First-principles data

Compound; Space group; Functional; Result
Li6Pu2O7; P-1; DFT (r2SCAN); effective electron mass at 4° to the ab-plane normal 45 m_0
monoclinic CsLaCdO3; #11; DFT (r2SCAN); "conduction-band effective mass at 23° from [101] 0.57 m_0; conduction-band effective mass at 5° from [10−1] 0.72 m_0; effective mass of electrons along the crystallographic b axis 0.75 m_0"
tetragonal RbPuSe4; #125; r2SCAN+rVV10; me* (∥ ab) 4.0 m_0
triclinic PtRhF6; #2; DFT (r2SCAN); "conduction-band effective mass at 9° from [10−1] 2.3 m_0; effective mass of electrons (11° from the normal to the a–c plane) 17 m_0; conduction-band effective mass at 7° from [101] 29 m_0"